Computed values

crystal & method & remark & result & lab value \\
\hline
nickel monoaluminide (110) coating on magnesium gallate (001) & r2SCAN+rVV10 with HSE06 band edges & - & electron barrier height 1.39 eV & - \\
silver(111) coating on Ti-terminated Ti2SC(0001) & r2SCAN+rVV10 & - & work of interfacial separation per unit area 3.26 J m-2; adhesion energy Wad (capped at twice the metal's surface energy) 2.48 J m-2; Young–Dupré contact angle 0 degrees; metal–substrate distance 2.46 angstrom & - \\
copper contact on indium phosphide (001) & r2SCAN with HSE06 band edges & this method failed a lab check: a barrier's change between two contacts on one III–V crystal; this method failed a lab check: a barrier's change between two nitrides or other such compounds on Si or Ge & electron barrier height 0.32 eV; hole barrier height 1.01 eV & Cu on InP: Schottky barrier for electrons = 0.49 eV (300 K, n-type), Schottky barrier for holes = 0.85 eV ((110) face, 300 K, p-type, chemically etched surface, I-V) \\
Hf5Si3 contact on Ga2AsP(110) & r²SCAN & - & interface energy 0.79 J m-2 & - \\
largely disordered LaW gate electrode on a-HfSiO4, with 4.5 O/nm² at the interface & r2SCAN with HSE06 band edges & a learned potential made the glass; doubtful & hole barrier height 5.001 eV & - \\
Ta2Co contact on zinc sulfide (001) & r²SCAN & - & interface energy 0.77 J m-2 & - \\
rhombohedral bismuth telluride (0001) with a cubic thorium mononitride (100) overlayer & r2SCAN+rVV10 & this method failed a lab check: work of separation & interface separation energy 1.13 J m-2 & - \\
amorphous B0.8Hf0.2O1.37N0.15 on GaN & r2SCAN with hybrid band edges & a learned potential made the glass & valence band offset (barrier for holes) 1.259 eV & - \\
tungsten monoboride contact on 3C-SiC(001) & r²SCAN & - & interface energy 1.26 J m-2 & - \\
CdTa gate electrode on a-HfO2 & r2SCAN with HSE06 band edges & a learned potential made the glass; doubtful & hole barrier height 4.204 eV & - \\
GaAs0.4375Sb0.5625/In0.4375Ga0.5625As0.375Sb0.625 on InAs(001) & HSE06 with spin–orbit coupling & - & conduction band offset of the second layer with respect to the first layer -0.050 eV; valence band offset of the first layer with respect to the second layer 0.048 eV; computed energy gap of the first layer 0.287 eV; computed energy gap of the second layer 0.286 eV & - \\
Zn3La gate electrode on a-ZrO2 & r²SCAN & a learned potential made the glass & vacuum WF of the gate electrode with the dielectric removed 2.616 eV; ideal work of separation with unrelaxed surfaces 2.581 J m-2 & - \\
P21/c Pd7Se2(100) on Fm-3m Li2O(111) & r2SCAN+rVV10 & - & shortest interfacial contact distance 2.23 angstrom; interface dipole barrier 1.88 eV & - \\
orthorhombic barium titanate (100) with a hexagonal tungsten mononitride (10-12) overlayer & r2SCAN+rVV10 & - & shortest interfacial contact distance 1.93 angstrom; interface dipole barrier -0.02 eV & - \\
Fm-3m PtIn2(110) on P42/nmc HfO2(100) & r2SCAN+rVV10 with HSE06 band edges & this method failed a lab check: a barrier's change between two metals on one substrate & electron barrier height 2.92 eV; hole barrier height 3.38 eV & - \\
Ag3In contact on diamond(111) & r2SCAN with HSE06 band edges & this method failed its lab check & electron barrier height 4.05 eV; hole barrier height 1.25 eV & - \\
hexagonal molybdenum ditelluride (0001) with a C49 zirconium disilicide (010) overlayer & r2SCAN+rVV10 & this method failed a lab check: work of separation & interface separation energy 1.24 J m-2 & - \\
ruthenium(0001) coating on β-gallia-structured gallium oxide (010) & r2SCAN+rVV10 & the interface didn't stay intact & metal–substrate distance 1.48 angstrom & - \\
nickel arsenide contact on zinc oxide (000-1) & r²SCAN & - & interface energy 1.21 J m-2 & - \\
film of orthorhombic Na2PtO2(011) on rhombohedral aluminum fluoride (01-12) & r2SCAN+rVV10 with HSE06 band edges & - & valence band offset of the film with respect to the substrate 9.11 eV; conduction band offset of the film with respect to the substrate 1.55 eV & - \\
bismuth(0001) coating on tantalum(V) nitride (011) & r2SCAN+rVV10 & - & metal–substrate distance 1.67 angstrom & - \\
monolayer tin disulfide/silver(100) & r2SCAN+rVV10 & - & work of separation without relaxation 0.991 J m-2; interlayer spacing at the contact 2.315 angstrom; work function Φ of the contact 4.323 eV; E_vac(with sheet) − E_vac(without sheet) 0.752 eV & - \\
Fm-3m TiC(100) on P-3m1 MgCl2(0001) & r2SCAN+rVV10 & - & shortest interfacial contact distance 3.12 angstrom; interface dipole barrier 0.60 eV & - \\
a-Al0.7Si0.3N1.1/4H-SiC & r2SCAN with hybrid band edges & a learned potential made the glass; this method failed a lab check: barrier for electrons & conduction band offset (insulator relative to the semiconductor) 0.892 eV & - \\
zircon-type yttrium orthovanadate (100) with a chalcopyrite silver gallium telluride (101) overlayer & r2SCAN+rVV10 & - & interface separation energy 0.30 J m-2; shortest interfacial contact distance 1.97 angstrom; interface dipole barrier 0.45 eV & - \\
β-Ga1.75Al0.25O3/β-Ga0.5Al1.5O3 heterojunction, pseudomorphic on β-Al1.25Ga0.75O3(−201) & a dielectric-dependent hybrid with spin–orbit coupling & this method failed a lab check: barrier for holes & valence band offset of the first layer with respect to the second layer 0.381 eV & - \\
monoclinic Ni3Sn4(001) deposited on anti-bixbyite magnesium phosphide (100) & r2SCAN+rVV10 with HSE06 band edges & this method failed a lab check: a barrier's change between two metals on one substrate & electron barrier height 0.67 eV; hole barrier height 1.56 eV & - \\
orthorhombic Si2CN4(100) with a hexagonal titanium(10-10) overlayer & r2SCAN+rVV10 & this method failed a lab check: work of separation & interface separation energy 3.25 J m-2 & - \\
amorphous B0.8Ta0.2O1.7 on Ga2AsP & dielectric-dependent PBE0 & a learned potential made the glass; this method failed its lab check & computed band gap of the dielectric 7.527 eV & - \\
monolayer zirconium diselenide stacked on monolayer platinum ditelluride & r2SCAN+rVV10 & unreliable, as it has next to no gap & binding energy Eb 15.02 meV Å⁻²; d_int 3.503 angstrom; interfacial dipole step ΔV 0.298 eV & - \\
crystalline PdTi gate electrode on a-Al2O3, with 2 O/nm² at the interface & r2SCAN with HSE06 band edges & a learned potential made the glass; doubtful & hole barrier height 4.33 eV & - \\
cubic gallium nitride (110) with a cubic ScPdSb(110) overlayer & r2SCAN+rVV10 & - & interface separation energy 1.70 J m-2; shortest interfacial contact distance 2.07 angstrom; interface dipole barrier -0.46 eV & - \\